First-principles data

Mg2Cd2Se3Te grown cation layer first on In2PAs strained by −0.6%, with As–Be pairs incorporated | VASP (PBE) (remark: positive if it keeps its carrier in the second material) | valence band offset: 0.929 eV | conduction band offset: 0.127 eV
MgCd3S3Te on Ga3InAs4 at −1.5% strain, cation first | VASP (LAK) (remark: positive if it keeps its carrier in the second material) | valence band offset: 1.43 eV | conduction band offset: -0.761 eV
In2PSb on GaSb at +0.1% strain, cation first | Our DFT code (r2SCAN) (remark: positive if it keeps its carrier in the second material) | valence band offset: 0.234 eV | conduction band offset: -0.470 eV
GaSb strained by −0.5% and capped with AlIn3As4, cation layer first | VASP (LAK) (remark: positive if it keeps its carrier in the second material) | valence band offset: 0.785 eV | conduction band offset: -0.413 eV
InAs on Ga2AsSb at +1.5% strain, cation first | HSE06 with PBE spin-orbit shift and PBE potential alignment (remark: positive if it keeps its carrier in the second material) | valence band offset: 0.358 eV | conduction band offset: -0.353 eV
InAs strained by −0.5% and capped with GaInAsSb, cation layer first | VASP (PBE) (remark: positive if it keeps its carrier in the second material) | valence band offset: -0.298 eV | conduction band offset: 0.170 eV
InAs strained by +0% and capped with Ga2In2AsSb3, cation layer first | VASP (PBE) (remark: positive if it keeps its carrier in the second material) | valence band offset: -0.498 eV | conduction band offset: 0.344 eV
GaInAsSb strained by +0.25% and capped with AlInAs2, cation layer first | Our DFT code (LDA) (remark: positive if it keeps its carrier in the second material) | valence band offset: 0.361 eV | conduction band offset: 0.426 eV
Al3GaAs4 on GaAs at +1% strain, cation first | VASP (PBE) (remark: positive if it keeps its carrier in the second material) | valence band offset: 0.380 eV | conduction band offset: 0.327 eV
layer of Al4As3Sb on −1.2%-strained Ge3Sn, starting with the anion plane | Our DFT code (PBE) (remark: positive if it keeps its carrier in the second material) | valence band offset: 0.785 eV | conduction band offset: 0.750 eV
GaInPAs on Ge at +1% strain, cation first, with Ga–Sn pairs | HSE06 with PBE spin-orbit shift and PBE potential alignment (remark: positive if it keeps its carrier in the second material) | valence band offset: 1.23 eV | conduction band offset: -0.496 eV